Calculated properties

PBEsol (partly with r²SCAN force constants) + T-matrix and Boltzmann transport run on 4H-silicon carbide, antimony substituting for silicon, 4H polytype, Si(h) site, q = +1, no phonon-carrier scattering, defect concentration 1×10²⁰ cm⁻³ (remark: the same calculation in r2SCAN missed its lab check on dopants that give free carriers; the defect's scattering is probably a little low; from a small supercell, whose images affect the defect strongly) finished: 300 K lattice thermal conductivity k⊥c = 164 W/mK, κL ∥ c at 300 K = 145 W/mK